Calculated properties

Sb₂O₂(SO₄) [#122] by PBE -> computed smallest valence-to-conduction band separation at the same k-point 3.16 eV